Calculated properties

Formula  Space group  System  Theory  Remark  Result
boron nitride  No. 187  nanosheet, 1 ML  revPBE  doubtful: it includes the strain energy of another functional's geometry  formation energy per atom -1.2 eV per atom
TaHfS₂Te₂  No. 10  -  rev-vdW-DF2  -  DOS within ~0.2 eV of EF 0.476 states/eV per atom
molybdenite (molybdenum disulfide)  No. 194  neutral S vacancy, calculated in a cell of 24 atoms  r2SCAN  -  theoretical max. energy gap near EF 0.321 eV; theoretical electronic gap between occupied and empty levels 0.321 eV
InScGeSiO₇  No. 1  -  PBEsol  -  atomic volume 12 Å³ per atom
Al₂CoRh  No. 123  -  PET-OMat-S (machine-learned potential)  -  elastic constant C44 118.2 GPa; Poisson's ratio (Hill) 0.271
GaAlP2  P-4m2  In substituting for Al, 1 in 8  RPBE  doubtful: it includes the strain energy of another functional's geometry  substitution energy 0.9 eV
PdNiBi2  P-3m1  (10-10) surface, 11.0 Å film  PBE  -  surface energy γ 0.6 J m-2
alpha-LiSiNO(100)  -  film 10.5 angstroms in thickness  r2SCAN  -  E_vac − E_VBM 6.2 eV